formula & symmetry & case & method & remark & result \\
\hline
Hf4ZrS5Se5 & Cm & - & r2SCAN+D3(BJ) & - & theoretical band gap 0.98 eV \\
In7Rh4Y3 & P-1, no. 2 & - & TASK & - & DOS within ~0.4 eV of E_F 0.481 states/eV per atom \\
12H-cadmium(II) iodide & P-3m1, no. 164 & two-dimensional (2D) nanosheet, 3 monolayers & HSE06+D3 & - & IP 6.99 eV \\
K2HF & P4/mmm & Ba substituting for K (next to 4 F and 2 H), 1 in 16 & DFT (r2SCAN) & - & substitution energy 0.97 eV \\
Ca2Pd6As3 & P31m & neutral As-on-Pd antisite (10-fold site), 33-atom cell & DFT (r2SCAN) & - & average outward relaxation of the first-neighbor shell around the defect 0.006 Å; largest displacement of a host atom 0.147 Å \\
GaZn8Mg3 & Cm, no. 8 & neutral vacant Zn site (VZn) (site 4 of 6), 36-atom supercell & mTASK & - & DOS within ~0.4 eV of E_F 0.247 states/eV per atom \\
SnGa2CuCa & C2, no. 5 & - & PET-OMAD-S (machine-learned potential) & - & mean atomic volume 20.1 Å³ per atom \\
Ru2Ir3Co2 & C2/m & (001) surface, 15.6 Å film & hybrid DFT (HSE06) & - & total magnetic moment per atom 0.78 μB/atom \\
(11-20)-oriented NiRhTi2Sb2 surface & R3m, no. 160 & 4.2 Å slab & DFT (r2SCAN) & - & largest single-site spin moment (m_max) 0.561 Bohr magnetons \\
ZrSnO4 & C2/c & (110) surface, 9.2 Å film & SevenNet-0+D3(BJ) (machine-learned potential) & - & surface formation energy 1.40 J m-2 \\
SrAu5Ga & I-4m2 & - & DFT (LDA) & - & DOS within ~0.2 eV of E_F 0.318 states/eV per atom \\
ZrSe2Cl2 & - & Cl-site F (FCl) in a sheet, 25% F doping & hybrid DFT (HSE06) & - & lattice parameter a 6.331 Å; b-axis lattice constant 12.04 Å; height difference Δz between the highest and lowest atoms 4.255 Å; mean dopant–neighbour distance over the 2 closest atoms 2.173 Å; areal strain based on area per atom -4.685 % \\
(010)-oriented samarium orthoniobate surface & C2/c, no. 15 & 5.5 Å slab & MVS & - & largest single-site spin moment (m_max) 4.884 Bohr magnetons \\
Ta3AlC2 & P63/mmc & Na substituting for Ta (3-fold site), 1 in 24 & DFT (r2SCAN) & - & lattice parameter a 3.104 Å; length of lattice vector c 19.17 Å; mean dopant–neighbour distance over the 3 closest atoms 2.341 Å; change in cell volume per atom 0.956 % \\
2H-gallium(III) phosphide & - & Ga-site Ni (NiGa), substitution level 1/18 & r2SCAN+rVV10 & doubtful: the moment doesn't fit the electron count, so bands are partly filled on this k-mesh & total spin moment per cell 2.249 Bohr magnetons; largest single-site spin moment (m_max) 1.103 Bohr magnetons \\
CrAl & - & (110) film, about 11 Å thick, with Ga for the outermost Al & DFT (r2SCAN) & doubtful & total magnetic moment per atom 0.26 μB/atom \\